Computed values

## asymmetric (1 0 1)/(-5 -3 1) interface between MnP-type NiSi grains misoriented by 111°
r2SCAN + Landauer transport results
remark: this method missed its lab check on pure metals' clean boundaries; may not be converged
AR: 1.72 fΩ m²
electron reflection coefficient R (mean), (1 0 1) side incidence: 51.3 %
electron reflection coefficient R (mean), (-5 -3 1) side incidence: 50.7 %
area-normalised Landauer conductance, G/A: 0.2971 ×10¹⁵ S/m²

## Σ85 (760)[001] symmetric tilt grain boundary in fcc Ir
r2SCAN + Landauer transport results
remark: this method missed its lab check; a lower structure may exist; the boundary changed form in its last relaxation; may not be converged
AR: 0.166 fΩ m²
average probability of electron reflection: 25.0 %
area-normalised Landauer conductance, G/A: 1.512 ×10¹⁵ S/m²

## the Σ13 (510)[001] symmetric tilt grain boundary in CsCl-type RhAl
r2SCAN + Landauer transport results
remark: this method missed its lab check on pure metals' clean boundaries
AR: 2.93 fΩ m²
average probability of electron reflection: 57.6 %
area-normalised Landauer conductance, G/A: 0.1964 ×10¹⁵ S/m²

## the asymmetric 50.1° grain boundary (2 -3 0)/(-2 8 -7) (Σ39) in fcc Rh
r2SCAN + Landauer transport results
remark: this method missed its lab check; a form of nearly equal energy has another resistance
AR: 0.437 fΩ m²
electron reflection coefficient R (mean), (2 -3 0) side incidence: 50.8 %
electron reflection coefficient R (mean), (-2 8 -7) side incidence: 49.8 %
area-normalised Landauer conductance, G/A: 1.152 ×10¹⁵ S/m²

## MnP-type NiSi(010) / CsCl-type IrAl(110) junction, stacking from bottom to top, 4:9 coincidence cell, strain ≤ 1.9%, close-packed rows rotated by 9° from one crystal to the next
LAK + Landauer transport results
remark: the same calculation in r2SCAN missed its lab check on sharp joins of pure metals; an idealized interface
AR: 4.91 fΩ m²
mean electron reflectivity (incidence from the lower NiSi): 76.4 %
mean electron reflection probability, upper IrAl side: 50.6 %
area-normalised Landauer conductance, G/A: 0.1293 ×10¹⁵ S/m²

## antiphase boundary on (0 1 1) with displacement vector 1/2[1 0 0] in fluorite NiSi2
LAK + Landauer transport results
remark: the same calculation in r2SCAN missed its lab check on pure metals' clean boundaries
AR: 0.898 fΩ m²
average probability of electron reflection: 31.8 %
area-normalised Landauer conductance, G/A: 0.3545 ×10¹⁵ S/m²

## Σ53 (6-41)[11-2] symmetric tilt grain boundary in fcc Al
r2SCAN + Landauer transport results
remark: this method missed its lab check
AR: 0.386 fΩ m²
average probability of electron reflection: 34.9 %
area-normalised Landauer conductance, G/A: 0.9050 ×10¹⁵ S/m²

## Σ3 (11-1)/(-1-15)[1-10] asymmetric tilt grain boundary in rock-salt TiN
PBEsol + Landauer transport results
remark: the same calculation in r2SCAN missed its lab check on pure metals' clean boundaries; a lower structure may exist
AR: 1.83 fΩ m²
electron reflection coefficient R (mean), (11-1) side incidence: 71.2 %
electron reflection coefficient R (mean), (-1-15) side incidence: 67.7 %
area-normalised Landauer conductance, G/A: 0.3805 ×10¹⁵ S/m²

## bcc-W(110)/C/bcc-W(110) with an interfacial C areal density of 7 nm⁻², stack order bottom → top, close-packed rows ∥
PBEsol + Landauer transport results
remark: the same calculation in r2SCAN missed its lab check on sharp joins of pure metals; an idealized interface
AR: 1.05 fΩ m²
average probability of electron reflection: 48.3 %
area-normalised Landauer conductance, G/A: 0.4598 ×10¹⁵ S/m²

## the Si-terminated fluorite CoSi2(111) / Si-terminated fluorite NiSi2(111) junction, listed from the bottom up, strained by up to 0.7%, close-packed rows parallel
LAK + Landauer transport results
remark: the same calculation in r2SCAN missed its lab check on sharp joins of pure metals; an idealized interface
AR: 2.21 fΩ m²
mean electron reflectivity (incidence from the lower CoSi2): 66.5 %
mean electron reflection probability, upper NiSi2 side: 52.8 %
area-normalised Landauer conductance, G/A: 0.2702 ×10¹⁵ S/m²

## Σ27 (552)[1-10] symmetric tilt grain boundary in bcc Ta
LAK + Landauer transport results
remark: the same calculation in r2SCAN missed its lab check; may depend on the cell's size
AR: 0.996 fΩ m²
average probability of electron reflection: 61.9 %
area-normalised Landauer conductance, G/A: 0.6217 ×10¹⁵ S/m²

## hcp Ru bicrystal boundary of symmetric tilt type, GB plane (33-62), tilt axis [1-100]
PBEsol + Landauer transport results
remark: the same calculation in r2SCAN missed its lab check
AR: 0.551 fΩ m²
average probability of electron reflection: 45.6 %
area-normalised Landauer conductance, G/A: 0.8281 ×10¹⁵ S/m²

## asymmetric 35.4° grain boundary (1 -4 1)/(-11 -4 5) (Σ27) in CsCl-type IrAl
r2SCAN + Landauer transport results
remark: this method missed its lab check on pure metals' clean boundaries; may not be converged
AR: 8.13 fΩ m²
electron reflection coefficient R (mean), (1 -4 1) side incidence: 71.7 %
electron reflection coefficient R (mean), (-11 -4 5) side incidence: 71.8 %
area-normalised Landauer conductance, G/A: 0.08825 ×10¹⁵ S/m²

## a fault with a vector of about [0 -0.5 0.33], which began as the Mo-rich antiphase boundary on (0 0 1) with displacement vector 1/3[0 0 1] in C11b MoSi2
r2SCAN + Landauer transport results
remark: this method missed its lab check on pure metals' clean boundaries; it slid to another displacement vector as it relaxed; sensitive to the cell, as the crystal has few channels
AR: 20.4 fΩ m²
average probability of electron reflection: 70.9 %
area-normalised Landauer conductance, G/A: 0.03482 ×10¹⁵ S/m²

## the fcc Cu(111) / L10 TiAl(101) junction, listed from the bottom up, matched at 18:7 surface cells, strained by up to 1%, each crystal's close-packed rows turned from the last one's by 19°
PBEsol + Landauer transport results
remark: the same calculation in r2SCAN missed its lab check on sharp joins of pure metals; an idealized interface; its magnetic state is unsure
AR: 1.10 fΩ m²
average electron reflection coefficient, incident from the bottom Cu: 57.7 %
mean electron reflection probability, upper TiAl side: 45.9 %
area-normalised Landauer conductance, G/A: 0.4710 ×10¹⁵ S/m²

## fcc Cu(111) / Al4-terminated Pnma Al3Ni(011) junction, stacking from bottom to top, 20:2 coincidence cell, strain ≤ 2.1%, close-packed rows rotated by 7° from one crystal to the next
r2SCAN + Landauer transport results
remark: this method missed its lab check on sharp joins of pure metals; an idealized interface
AR: 1.26 fΩ m²
average electron reflection coefficient, incident from the bottom Cu: 67.2 %
mean electron reflection probability, upper Al3Ni side: 24.9 %
area-normalised Landauer conductance, G/A: 0.3653 ×10¹⁵ S/m²